Computed values

At the CCSD(T)//ωB97X-D3(BJ) level, the reaction GeF₃(OH)(g) + e⁻ → GeF₃⁺(g) + OH⁻(g) + e⁻ (remark: not checked against measurements) shows a 0 K thermochemical limit for the reaction of 12.81 eV.
At the r2SCAN-D4//ωB97X-D3(BJ) level, the gas-phase dissociative ionization e⁻ + SnCl2(OtBu) → SnCl(OtBu)⁺ + Cl + 2 e⁻ (remark: not checked against measurements) shows a 0 K thermochemical limit for the reaction of 10.78 eV.
According to PBE0-D3(BJ)//ωB97X-D3(BJ), the gas-phase dissociative ionization e⁻ + ZrCl4(thf) → ZrCl3(thf) + Cl⁺ + 2 e⁻ (thf: tetrahydrofuran) (remark: not checked against measurements) has a 0 K thermochemical limit for the reaction of 17.67 eV.
At the ωB97M-V//ωB97X-D3(BJ) level, the gas-phase dissociative ionization e⁻ + pyridine → C5H4N⁺ (SMILES [c]1ccncc1) + H + 2 e⁻ shows a 0 K thermochemical limit for the reaction of 13.20 eV.
At the r2SCAN-D4//ωB97X-D3(BJ) level, the gas-phase ion-pair formation e⁻ + SbH2(NMe2) → SbH2⁻ + NMe2⁺ + e⁻ (remark: not checked against measurements; a ground state's spin is unsure; the ion is taken intact, though it has a lower isomer) shows a 0 K thermochemical limit for the reaction of 9.13 eV.
At the r2SCAN-D4//ωB97X-D3(BJ) level, the gas-phase electron-impact dissociative ionization e + BBr₂I → BBr₂⁺ + I + 2e (remark: not checked against measurements) shows a 0 K thermochemical limit for the reaction of 10.51 eV.
At the PBE0-D3(BJ)//ωB97X-D3(BJ) level, the gas-phase dissociative electron attachment e⁻ + Ta(OMe) → Ta⁻ + OCH3 (remark: not checked against measurements; an atom's spin-orbit lowering may be too small) shows a 0 K thermochemical limit for the reaction of 4.12 eV.
At the CCSD(T)//ωB97X-D3(BJ) level, the gas-phase electron-impact dissociative ionization e + HfH₂Cl₂ → HfHCl₂⁺ + H + 2e (remark: not checked against measurements) shows a 0 K thermochemical limit for the reaction of 10.89 eV.
According to CCSD(T)//ωB97X-D3(BJ), the gas-phase dissociative ionization e⁻ + FeI(CO)2 → Fe(CO)2⁺ + I + 2 e⁻ (remark: not checked against measurements) has a 0 K thermochemical limit for the reaction of 9.45 eV.
At the B2GP-PLYP-D3(BJ)//ωB97X-D3(BJ) level, the gas-phase electron-impact dissociative ionization SiOF(OH) + e⁻ → F⁺ + SiO(OH) + 2e⁻ (remark: not checked against measurements) shows a 0 K thermochemical limit for the reaction of 23.63 eV.
According to ωB97M-V//ωB97X-D3(BJ), the gas-phase dissociative electron attachment e⁻ + CrOF2 → CrOF + F⁻ (remark: not checked against measurements) has a 0 K thermochemical limit for the reaction of 1.53 eV.
At the r2SCAN-D4//ωB97X-D3(BJ) level, the gas-phase dissociative ionization e⁻ + AlCl2(dmp) → AlCl(dmp) + Cl⁺ + 2 e⁻ (dmp: 3-dimethylaminopropyl) (remark: not checked against measurements) shows a 0 K thermochemical limit for the reaction of 18.35 eV.
At the CCSD(T)//ωB97X-D3(BJ) level, the gas-phase ion-pair formation e⁻ + SbMe2(NHMe) → SbMe(NHMe)⁺ + CH3⁻ + e⁻ (remark: not checked against measurements) shows a 0 K thermochemical limit for the reaction of 8.90 eV.
According to r2SCAN-D4//ωB97X-D3(BJ), the gas-phase dissociative electron attachment e⁻ + PtI2 → PtI + I⁻ (remark: not checked against measurements) has a 0 K thermochemical limit for the reaction of 0.13 eV.
According to ωB97M-V//ωB97X-D3(BJ), the gas-phase dissociative electron attachment e⁻ + InF2(NH2) → InF2 + NH2⁻ (remark: not checked against measurements) has a 0 K thermochemical limit for the reaction of 2.23 eV.
According to PBE0-D3(BJ)//ωB97X-D3(BJ), the gas-phase dissociative ionization e⁻ + Ir(MeCp)(CO)2 → Ir(MeCp)(CO)⁺ + CO + 2 e⁻ (remark: not checked against measurements) has a 0 K thermochemical limit for the reaction of 9.82 eV.
At the PBE0-D3(BJ)//ωB97X-D3(BJ) level, dissociative ionization of gaseous SiH₃(NiPr₂) to SiH₃⁺ + NiPr₂ + 2e⁻ by electron impact (remark: not checked against measurements) shows a 0 K thermochemical limit for the reaction of 11.76 eV.
At the r2SCAN-D4//ωB97X-D3(BJ) level, the gas-phase DEA pathway of SnF₄(CO) with SnF₄⁻ as the ionic fragment and CO as the neutral fragment (remark: not checked against measurements) shows a 0 K thermochemical limit for the reaction of -2.26 eV.
At the B2GP-PLYP-D3(BJ)//ωB97X-D3(BJ) level, the gas-phase dissociative ionization e⁻ + HNO3 → NO2⁺ + OH + 2 e⁻ (parent molecule: nitric acid) (remark: this method's mean absolute error is over its lab check's limit) shows a 0 K thermochemical limit for the reaction of 11.43 eV.
According to CCSD(T)//ωB97X-D3(BJ), the Sn(NH₂)₂⁻ + F dissociation channel of electron attachment to an isolated SnF(NH₂)₂ molecule (remark: not checked against measurements) has a 0 K thermochemical limit for the reaction of 3.01 eV.
At the CCSD(T)//ωB97X-D3(BJ) level, the reaction CH₂NH₂(g) + e⁻ → NH₂(g) + CH₂⁻(g) (parent molecule: aminomethyl radical) (remark: not checked against measurements) shows a 0 K thermochemical limit for the reaction of 3.65 eV.
At the CCSD(T)//ωB97X-D3(BJ) level, the gas-phase electron-impact dissociative ionization e + AsFBr₂ → AsBr₂⁺ + F + 2e (remark: not checked against measurements) shows a 0 K thermochemical limit for the reaction of 12.82 eV.
According to PBE0-D3(BJ)//ωB97X-D3(BJ), the gas-phase ion-pair formation e⁻ + ReO2Cl → ReOCl⁺ + O⁻ + e⁻ (remark: not checked against measurements) has a 0 K thermochemical limit for the reaction of 14.14 eV.
According to PBE0-D3(BJ)//ωB97X-D3(BJ), the gas-phase dissociative ionization e⁻ + InF3(NCMe) → InF2(NCMe)⁺ + F + 2 e⁻ (NCMe: acetonitrile) (remark: not checked against measurements) has a 0 K thermochemical limit for the reaction of 11.74 eV.